Within r2SCAN with half a core hole, an O atom (neighbours Ga at 1.88 Å (which has 4 O), Ga at 2.03 Å (5 O), In at 2.12 Å (5 O); 2.09 Å from the defect) at an O vacancy (charge +2; the missing O was bonded to 1 In, 1 Ga and 2 Zn; nearest metals Ga at 1.9 Å, In at 2.1 Å, Zn at 2.5 Å, Zn at 2.5 Å and In at 3.7 Å) in amorphous InGaZnO4 generated with a cooling rate of 3 K/ps (smeared by 1 eV, energy axis anchored to the peak position measured for ZnO) (remark: such values missed their lab check; a learned potential made the glass) is found to have an onset energy of the oxygen K-edge NEXAFS spectrum at the 0.25 Mb level of 531.52 eV, an O K-edge absorption centroid position in the 528–548 eV window of 538.92 eV, an oxygen K-edge absorption peak energy (1st of 2 peaks) of 534.2 eV and an energy of the 2nd of 2 maxima in the oxygen K-edge X-ray absorption spectrum of 542.9 eV.